Computed values

When AlGeTe$_3$ (R-3) is calculated with DFT (r2SCAN), the optical dielectric constant calculated with r2SCAN is 10.76.
We ran DFT (r2SCAN) on inverse spinel magnesium indate (Imma) and found that its optical dielectric constant calculated with r2SCAN is 3.97.
We ran DFT (r2SCAN) on In4AsP3 (P-43m) and found that its optical dielectric constant calculated with r2SCAN is 10.25.
We ran DFT (r2SCAN) on barium triselenide (BaSe$_3$) (P-42$_1$m) and found that its optical dielectric constant calculated with r2SCAN is 6.96.
We ran DFT (r2SCAN) on AlGeP (P3m1) and found that its optical dielectric constant calculated with r2SCAN is 9.79.
When AgMg$_2$GaTe$_4$ (I-42m) is calculated with DFT (r2SCAN), the optical dielectric constant calculated with r2SCAN is 6.75.
When K$_2$BaO$_2$ (P-3m1) is calculated with DFT (r2SCAN), the optical dielectric constant calculated with r2SCAN is 3.32.
When trisodium antimonate (Na$_3$SbO$_4$) (P2/c) is calculated with DFT (r2SCAN), the optical dielectric constant calculated with r2SCAN is 3.01.
We ran DFT (r2SCAN) on ScGaO$_3$ (P6$_3$cm) and found that its optical dielectric constant calculated with r2SCAN is 4.16.
We ran DFT (r2SCAN) on Ba$_2$Si$_5$N$_8$ (Pmn2$_1$) and found that its optical dielectric constant calculated with r2SCAN is 4.61.
We ran DFT (r2SCAN) on CuIn$_2$AsS$_2$ (Cm) and found that its optical dielectric constant calculated with r2SCAN is 10.53.
We ran DFT (r2SCAN) on YAlGeO5 (Pbam) and found that its optical dielectric constant calculated with r2SCAN is 3.61.
When LiHfON (P4/mmm) is calculated with DFT (r2SCAN), the optical dielectric constant calculated with r2SCAN is 14.22.
When K$_2$GeSi$_6$O$_{15}$ (P-1) is calculated with DFT (r2SCAN), the optical dielectric constant calculated with r2SCAN is 2.52.
When Sr$_2$SiS$_4$ (P2$_1$) is calculated with DFT (r2SCAN), the optical dielectric constant calculated with r2SCAN is 4.43.
We ran DFT (r2SCAN) on beta-dizinc pyrophosphate and found that its optical dielectric constant calculated with r2SCAN is 3.04.